We ran HSE06 on r²SCAN+rVV10 geometries on an unsupported (100) nanosheet comprising 6 cationic layers of m-HfO2 (P21/c) (in-plane lattice relaxed, with areas as cut, bare) (remark: not checked against measurements) and found that its specific surface energy (mean of both faces) is 1.8 J/m², its energy measured from that of the bulk P21/c monoclinic structure is 514.6 meV per cation and its absolute value of the vacuum-level discontinuity across the film is 0.00 eV.
We ran LDA on r²SCAN+rVV10 geometries on a free-standing (-101) film of 8 cation layers cut from monoclinic (P21/c) Hf0.5Zr0.5O2 (Hf and Zr in alternate planes, with 1 × (O added as a peroxide) on each face per 35 Å² cell) (remark: not checked against measurements) and found that its specific surface energy (mean of both faces, relative to the crystal and free O2 at 0 K) is 1.5 J/m², its relative energy (references: bulk monoclinic P21/c and free O2, 0 K) is 418.6 meV per cation, its energy change on O2 uptake by the bare film to form peroxide, per oxygen atom added (negative if favored) is -0.102 eV and its absolute value of the vacuum-level discontinuity across the film is 1.07 eV.
When a free-standing (111) film of 5 cation layers cut from monoclinic (P21/c) ZrO2 (at -1.5% biaxial strain, bare) is calculated with r²SCAN+rVV10 (remark: not checked against measurements), the specific surface energy (mean of both faces, relative to the equally strained crystal) is 1.5 J/m², the ΔE vs. unstrained bulk m-phase (P21/c) is 470.3 meV per cation, the total energy of the uncleaved crystal at matching strain relative to that of undeformed monoclinic bulk (space group P21/c) is 15.7 meV per cation and the absolute value of the vacuum-level discontinuity across the film is 0.00 eV.